DFT results

Q: What does r2SCAN on HSE06 geometries give for Ru on Hf's site in monoclinic HfO2 (P21/c) (charge 0, spin 1, about C1 symmetry, nucleus: Ru with 6 O at 1.92 to 2.19 Å, part of the defect and with the most spin) (remark: not checked against measurements)?
A: The quadrupole coupling eQVzz/h of ¹⁰¹Ru is -215 MHz.

Q: What does PBEsol give for an Zn monomer on Zn(0001) (remark: the same calculation in r2SCAN+rVV10 missed its lab check on metal adatoms)?
A: The adsorption energy from the free atom (negative if bound) is -0.457 eV.

Q: What does r2SCAN give for an O atom (bonded to 3 Ga; 2.93 Å from the defect) at interstitial H (charge -1; as H on metal; nearest metals Ga at 1.6 Å, Zn at 1.8 Å, Ga at 2.9 Å, Ga at 3.2 Å and Zn at 3.2 Å) in amorphous Ga-Zn mixed oxide with a molar Ga-to-Zn ratio of 2:1 (remark: such values missed their lab check; a learned potential made the glass; usually not the lowest form at this charge; includes a lasting rearrangement of the glass)?
A: The quadrupole coupling C_Q of ¹⁷O is 5.10 MHz and the field-gradient asymmetry η is 0.04.

Task: estimate the DLPNO-CCSD(T)/CBS//B3LYP-D4 plus ωB97M-V/SMD solvation result for the hydrolysis of the B–F bond in [B(OH)F2–F]⁻ by H2O in aqueous solution (3 further explicit waters, in pure water, dissociative path) (remark: this method missed its lab check; rough, as its top isn't a saddle).
Answer: Gibbs energy barrier at 25 °C (largest rise from the reactants or any minimum reached first) 95.0 kJ/mol and log10 of the Eyring rate per bond in s⁻¹ (25 °C, in pure water) -3.8

Task: estimate the r2SCAN+rVV10 result for the reaction HfCp(NMe2)3 → C11H22HfN3* + H* (by C-H scission; HfCp(NMe2)3 = (cyclopentadienyl)tris(dimethylamido)hafnium) at a full inhibitor layer of methanesulfonic acid (bound by MeSO3H → CH3SO3* + ½ H2; 5.4 per nm²), less one molecule per cell, on bare Cu(111) surface (1.48 nm² cell) (remark: not checked against measurements; an unconfirmed saddle; the inhibitors move aside, over an unknown barrier; the reference layer relaxed to a lower form).
Answer: transition-state energy (relative to the separated reactants) -0.20 eV, activation barrier (from the adsorbed state) 0.66 eV and shift of the transition-state energy by the inhibitor (inhibited less uninhibited surface, each at its best site) 0.45 eV

Task: estimate the LAK on r2SCAN geometries result for an In atom (bonded to 5 O; to 4 O without the defect; 3.10 Å from the defect) at interstitial H (charge -1; as a hydroxyl; nearest metals Ga at 2.4 Å, In at 2.6 Å, In at 2.7 Å, Ga at 2.7 Å and Ga at 2.9 Å) in amorphous InGaZnO4 with a low mass density of 5.53 g cm⁻³ (remark: such values missed their lab check, which had only other elements; a learned potential made the glass; metals trap two of the electrons, and in HSE06 such forms are almost never as stable as charge +1).
Answer: quadrupole coupling C_Q of ¹¹⁵In -343 MHz

Q: What does LAK ΔSCF on r2SCAN geometries give for an N atom (bonded to 6 Ta at 2.17 to 2.30 Å; 3.1 Å from the defect's centre; 2.2 Å into the electrode from the electrode's outer plane) at an N vacancy (4.4 Å into the electrode from the electrode's outer plane) in a stack of TaN(001)/amorphous HfO2/TaN(001) with an excess of 4.8 O atoms nm⁻² (remark: atoms' shifts narrowly missed their lab check; one small model of the interface; the stack has a lower, rebuilt form)?
A: The core-level N 1s binding-energy shift (relative to the same atom without the defect) is -0.18 eV.

Task: estimate the r2SCAN ΔSCF on r2SCAN+rVV10 geometries result for an O atom (in C6H17HfN2O2; bonded to O and Hf) of the adsorbed product of the step O-Hf(NEtMe)3* + H2O2 → O-Hf(NEtMe)2(OOH)* + HNEtMe (earlier: Hf(NEtMe)4 binds at O-H and loses NEtMe as HNEtMe) on (101) surface of α-cristobalite SiO2 with a single-silanol density of 4.9 nm⁻² (coverage 0.61 per nm²) (remark: its lab check passed, but had no case like this; the product may have lower forms).
Answer: initial-state part of the O 1s shift (relative to the substrate's own line) 0.32 eV

Task: estimate the rev-vdW-DF2 result for the step from cyclo[CH(O)CH2CH2CHCHCH]* and O* (initial state) to cyclo[CCH(O)CH2CH2CHCH]* and OH* (final state) on the Ru(10-11) facet.
Answer: C-H distance in the transition state (breaking bond) 1.46 Å, H-O distance in the transition state (forming bond) 1.32 Å, magnitude of the transition state's imaginary frequency (rigid slab) 1620 cm-1, net Bader charge on the adsorbate in the transition state -1.49 e and zero-point correction to the forward barrier -0.15 eV

Q: What does LDA give for polar orthorhombic (Pca21) Hf0.5Zr0.5O2 with Si on 6.25% of the cation sites ((111) film at -1% biaxial strain, one quasi-random Hf15Zr15Si2O64 cell) (remark: not checked against measurements)?
A: The mean static permittivity (at fixed strain) is 25.3, the static permittivity normal to the film (at fixed strain) is 26.8, the mean optical permittivity is 5.23, the static permittivity along the long axis a (at fixed strain) is 19.4, the static permittivity along b (at fixed strain) is 27.6 and the static permittivity along the polar axis c (at fixed strain) is 28.9.

Q: What does r2SCAN give for the Mo adatom on Mo/Si-terminated A15 Mo3Si(100) (ideal cut, lowest-energy termination) (remark: not checked against measurements)?
A: The Vineyard attempt frequency (along the faster of two perpendicular surface axes) is 0.85 THz and the magnitude of the saddle's imaginary frequency (along the faster of two perpendicular surface axes) is 0.5 THz.

Q: What does PBEsol give for Y–Gd co-doped polar o-phase HfO2 (Pca2_1) with Y on 3.12% and Gd on 3.12% of cation sites, compensated by vacancies on 1.56% of O sites (stress-free, one quasi-random Hf30YGdO63 cell, uniform polarization reversal with the polar and spacer layers swapping roles) (remark: not checked against measurements)?
A: The energy of the reversed state relative to the start, with the dopants left in place is 16.7 meV per formula unit and the spontaneous polarization (half the charge switched along c) is 49.0 μC/cm².